| crystal | symmetry | functional | energy of formation [eV per atom] |
|---|---|---|---|
| Zn2Hg2SSe3 | #113 | LDA | -0.44 |
| Nb5Ag3 | C2/m | r²SCAN | 0.33 |